orthorhombic V2CoIr5 (Pbam, #55) by r2SCAN => net magnetic moment 0.00 μB per atom
monoclinic C12H12Cu2N8 (P21/c, #14) by r²SCAN+rVV10 => energy above hull 226 meV/atom, cohesive energy 4.88 eV/atom, density 1.93 g/cm³
cubic CaLaAuIn (F-43m, #216) by r2SCAN => colour CIELAB (L*) 83, colour CIELAB (a*) -4, colour CIELAB (b*) 4, colour CIELAB (C*) 6
tetragonal LaIrIn2Te (P4/mmm, #123) by r²SCAN+rVV10 => quadrupole coupling size (In) 971 MHz, highest NQR line (In) 162 MHz, field gradient Vzz (Te) -11.6 ×10²¹ V/m², field gradient's asymmetry (Te) 0.00
orthorhombic Zr3MnB7 (Cmcm, #63) by r2SCAN => net magnetic moment 0.16 μB per atom
tetragonal Mg3Au2Ga (P4/mmm, #123) by r2SCAN => reflectance (450 nm) 80 %, reflectance (550 nm) 88 %, reflectance (633 nm) 90 %, reflectance (650 nm) 90 %
TlCr3O8 (C2/m) by r²SCAN+U => mean electron effective mass 4.50 electron masses
monoclinic Sr2ZnSn3 (Cm, #8) by r2SCAN => absorption of a small sphere in water (400 to 700 nm) 12 μm²/μm³, absorption of a small sphere in water (700 to 1350 nm) 5.4 μm²/μm³
orthorhombic Sc4BS3 (Cmmm, #65) by r2SCAN => field gradient Vzz (B) -0.08 ×10²¹ V/m², field gradient's asymmetry (B) 0.88, quadrupole coupling size (B) 0.081 MHz, highest NQR line (B) 0.046 MHz
trigonal RbAgCrO4 (P31c, #159) by r2SCAN => volume 18.3 Å³ per atom
monoclinic Mo2O2(PO4)(P2O7) (Cc, #9) by r²SCAN+U => energy above hull 10 meV/atom, density 2.93 g/cm³
tetragonal Ba2RhAuGe (P4/nmm, #129) by r2SCAN => volume 31.2 Å³ per atom